{"compound": "Fe4Pd3Pt", "space_group": "C222", "method": "SevenNet-l3i5 (machine-learned potential)", "highest Gamma-point phonon wavenumber of the calculated cell [cm-1]": 225.7, "mixing energy relative to FePt and FePd in the I41/amd structure [meV per atom]": 15.52}
{"compound": "Ba2Sb", "space_group": "I4/mmm", "method": "SevenNet-l3i5 (machine-learned potential)", "highest Gamma-point phonon wavenumber of the calculated cell [cm-1]": 98.87}